Simulation summary

- Ba2CI2N2(010) surface (C2/m), film 11.9 angstroms in thickness: DFT-HSE06 (remark: doubtful: the cells may differ in a second way, such as a distortion that only some of them made, so their differences needn't come from the stated change) calculated smallest direct gap 4.181 eV
- PdRhYZn(110) surface (F-43m), film 4.5 angstroms in thickness: HLE17 work function 3.56 eV
- Hf2IrSi2 (P4/mbm): DFT-r2SCAN lattice constant a 6.224 Å, lattice constant c 4.159 Å, density 12.48 g/cm³, mean distance to the nearest neighbour 2.515 Å, mean distance from Ir to its 4 nearest neighbours 2.423 Å
- Al2BaIn6 (P4/mmm): MACE-MPA-0 (machine-learned potential) (remark: doubtful: it relaxed to a cell whose proportions differ from the given one's by over 8%) volume 27.2 Å³/atom